orthorhombic Mn$_2$FeCo (space group No. 71) was studied in DFT (PBEsol), where its volume equals 10.7 Å³ per atom.
rhombohedral Zr$_3$Si$_3$N$_8$ (space group No. 146) (-2.4% biaxial strain in the (0001) plane) was studied in DFT (PBEsol), where its volume equals 11.2 Å³ per atom.
Within optB88-vdW, tetragonal Sr$_2$TiRuO$_6$ (space group No. 123) is found to have a computed band gap of 0.00 eV.
tetragonal PbZnO$_2$ (space group No. 129) (+1% biaxial strain in the (001) plane) was studied in r2SCAN meta-GGA, where its hole mass (harmonic mean over directions) equals 0.784 m_e.
Experiment gives KAlMo2O8 (P-3m1) at ambient pressure a = 5.545, c = 7.07 Å (X-ray diffraction) and a density of 3.4 g/cm³ (X-ray density). trigonal KAlMo$_2$O$_8$ (space group No. 164) (at 6 GPa) was studied in DFT (PBEsol), where its lattice constant a equals 5.456 Å, its lattice constant c equals 6.498 Å, its density equals 3.826 g/cm³, its mean distance to the nearest neighbour equals 1.831 Å, its shortest distance from Mo to its first shell of neighbours equals 1.733 Å and its longest distance from Mo to its first shell of neighbours equals 1.764 Å.
Within GFN1-xTB (tight binding), rhombohedral Pb$_4$GeSeTe$_4$ (space group No. 160) (+1.6% biaxial strain in the (0001) plane, other dimensions held) is found to have an energy relative to the unstrained cell of 7.429 meV/atom and a mean in-plane stress, positive in tension of 2.452 GPa.
WMoS3Se (space group P3m1) (-0.5% biaxial strain in the (0001) plane) was studied in GW (G0W0 from LDA) (remark: doubtful), where its computed band gap equals 1.17 eV.
Within DFT (PBEsol), monoclinic TiRu$_2$NiSi$_4$ (space group No. 6) is found to have a mean distance from the Ti site to its 11 nearest neighbours of 2.703 Å.
PbWO5 (space group Pmn21) (at 6 GPa) was studied in DFT (PBEsol), where its lattice constant a equals 3.751 Å, its lattice constant b equals 3.836 Å, its lattice constant c equals 14.12 Å, its density equals 7.702 g/cm³, its mean distance to the nearest neighbour equals 1.906 Å and its mean distance from the Pb site to its first shell of neighbours equals 2.021 Å.
Within PBE+U, tetragonal ZnSbCoO$_4$ (space group No. 95) is found to have a lattice constant a of 6.301 Å and a lattice constant c of 8.869 Å.
Within DFT (PBE), Mn6Pt5Cu (space group Pmmm) (-1.6% biaxial strain in the (010) plane) (remark: doubtful) is found to have a strain normal to the (010) plane of 2.410 %.
Within DFT (PBE), tetragonal InAlSb$_2$ (space group No. 115) (+4.5% shear strain between [001] and [110]) is found to have a lowest optical phonon at the zone centre (negative if imaginary) of 48.27 cm⁻¹.